1. N on O's site in amorphous InGaZnO4 (cooled at 270 K/ps), at an O site originally bonded to Ga at 1.82 Å, In at 2.14 Å, In at 2.32 Å: HSE06 (remark: a learned potential made the glass; not checked against measurements, and a related check on crystals missed; one site in one model) energy change on filling the oxygen vacancy from ½N$_2$ (charge 0 before and -1 after, Fermi level at the conduction band edge, negative if favourable) 0.47 eV, energy change on filling the oxygen vacancy from ½N$_2$ (charge +2 before and -1 after, Fermi level at the conduction band edge, negative if favourable) 0.58 eV